| crystal | symmetry | functional | volume [Å³/atom] |
|---|---|---|---|
| KSn2AsBr2 | P-6m2 | DFT-PBE | 32.0 |